DFT-PBEsol gives diffusion of the interstitial B along the coincidence interface of Al3Sc(111) with Ti-terminated TiN(111) (matched at 1:4 surface cells, rotated by 0°, TiN strained by -3.4% and -3.4%) (remark: the same calculation in r2SCAN missed its lab check; an idealized interface) a segregation energy from the same defect in bulk Al3Sc (negative if bound) of -0.50 eV.